- CaGe₂As₂ [R3̄m]: r²SCAN net spin moment 0.00 μB per atom
- Li₂TaO₃ [Ama2]: r²SCAN net spin moment 0.00 μB per atom